Computed values

VTe2 in Pa-3
functional: HSE06 hybrid DFT
net magnetization: 1.00 Bohr magnetons per atom

gupeiite (triiron silicide), uniaxial [001] strain of +2.4%
functional: DFT-LDA
net magnetization: 1.05 Bohr magnetons per atom
measured: unstrained Fe3Si (DO3, Fm-3m): saturation moment per atom 1.2 μB (extrapolated to 0 K)

NiSeO4 (nickel(II) selenate) in Cmcm
functional: HSE06 hybrid DFT
remark: not the ground state
net magnetization: 0.33 Bohr magnetons per atom

CuCo2Ni in I-4m2
functional: rMS-RPBEl
net magnetization: 1.07 Bohr magnetons per atom

FeAlGe in Pnma
functional: r2SCAN meta-GGA
net magnetization: 0.33 Bohr magnetons per atom

Pt4Ni4Ga in I4/mmm
functional: HSE06 hybrid DFT
net magnetization: 0.46 Bohr magnetons per atom

Ti4CoO8 in C2/m
functional: HSE06 hybrid DFT
net magnetization: 0.08 Bohr magnetons per atom

UAg2Si2 in P4/nmm
functional: r2SCAN meta-GGA
net magnetization: 0.56 Bohr magnetons per atom

MnFe2Al3 in P4/mmm
functional: HSE06 hybrid DFT
remark: doubtful: it relaxed to a cell whose proportions differ from the given one's by over 8%
net magnetization: 1.49 Bohr magnetons per atom

CrTi2MoN4 in R3m
functional: OFR2
net magnetization: 0.29 Bohr magnetons per atom

MnOsSi2 in P2_1, under 6 GPa
functional: mTASK
net magnetization: 0.75 Bohr magnetons per atom

Sr2HfNiO6 in P4/mmm
functional: GGA-PBEsol
net magnetization: 0.00 Bohr magnetons per atom

KErO2 in R-3m
functional: vdW-DF2
net magnetization: 0.75 Bohr magnetons per atom

ScCoC in P42/mmc, spins alternating (110) planes
functional: DFT-LDA
remark: doubtful
net magnetization: 0.00 Bohr magnetons per atom

Pu4LuCo3 in I4/mcm
functional: PBEsol+SOC
net magnetization: 2.19 Bohr magnetons per atom

TaVPt4Ni2 in C222
functional: r2SCAN meta-GGA
net magnetization: 0.11 Bohr magnetons per atom

Fe6GaTl in P4/mmm, (001)-plane biaxial strain: -0.75%
functional: r2SCAN meta-GGA
net magnetization: 1.89 Bohr magnetons per atom

β1-potassium hexafluorouranate(IV)
functional: PBEsol+SOC
net magnetization: 0.18 Bohr magnetons per atom

layered LiCrO2 in R-3m, spins alternating (10-11) planes
functional: PBEsol+U
net magnetization: 0.00 Bohr magnetons per atom

RaMnSO6 in P312, under 6 GPa
functional: BEEF-vdW
net magnetization: 0.33 Bohr magnetons per atom

FeIr4Cd3 in P4/mmm
functional: r2SCAN+SOC
net magnetization: 0.55 Bohr magnetons per atom

IrCo5Ni in I4mm
functional: HSE06 hybrid DFT
net magnetization: 1.61 Bohr magnetons per atom

CrB2 in Cmmm, spins parallel
functional: DFT-LDA
net magnetization: 0.21 Bohr magnetons per atom

Hf2SnV2S10 in P-3m1, lattice fixed to that of Hf2SnV2Se10
functional: HSEsol
net magnetization: 0.13 Bohr magnetons per atom